Computed values

| Compound | Case | Theory | Spin degeneracy of the electronic ground state |
|---|---|---|---|
| gaseous Ru(tBu-dad)⁻ | anion of: (1,4-di-tert-butyl-1,4-diazabutadiene)ruthenium | ωB97M-V//ωB97X-D3(BJ) | 2 |